compound & case & theory & remark & result \\
\hline
cyclo[CH2CH2CH2CH2CH2CH2CHCH](ads) on Rh(100) & - & optB88-vdW//rev-vdW-DF2 & the same calculation in rev-vdW-DF2 missed its lab check & adsorption energy (negative if bound) -1.83 eV; formation energy (against CH4(g) and H2(g)) 5.00 eV \\
Ru(Me-amd)2(CO)2 adsorbed on Al-terminated RuAl(100) precovered with 1.9 CH3CH(CH2)CH3 per nm² & 1.61 nm² cell, Me-amd: N,N'-dimethylacetamidinate & RPBE//rev-vdW-DF2 & the same calculation in rev-vdW-DF2 missed its lab check on clean surfaces & adsorption energy (negative if bound) 0.32 eV; change in adsorption energy from the clean surface (positive if weaker) 0.39 eV \\
SiH3(NMe2) adsorbed on bare amorphous HfO2 & molecular adsorption, coverage 0.84 nm⁻² & r2SCAN+rVV10 & not checked against measurements; one small patch, and a learned potential made the glass & adsorption energy (negative if bound) -2.15 eV \\
O3 adsorbed on Ir(111) precovered with 7.8 CO per nm² & 1.03 nm² cell & RPBE//rev-vdW-DF2 & the same calculation in rev-vdW-DF2 missed its lab check on clean surfaces; the layer rearranges into a higher form than its reference, and a lower one may exist; an adsorbed state may be short-lived; it may split as it lands & adsorption energy (negative if bound) -0.96 eV; change in adsorption energy from the clean surface (positive if weaker) 0.78 eV \\
Mo(PF3)6 adsorbed on I-precovered Mo(110) with 3.4 I atoms per nm² & lateral cell area: 1.75 nm² & RPBE//rev-vdW-DF2 & the same calculation in rev-vdW-DF2 missed its lab check on clean surfaces; a ligand is bound by another atom than usual & adsorption energy (negative if bound) 0.72 eV \\
NH2 adsorbed on β-Si3N4(0001) with 6.0 Cl and 6.0 NH per nm² & coverage 0.67 per nm², intact & RPBE-D3//r2SCAN+rVV10 & not checked against measurements; at best metastable, as a reacted form is lower in r2SCAN+rVV10 & adsorption energy (negative if bound) -0.12 eV \\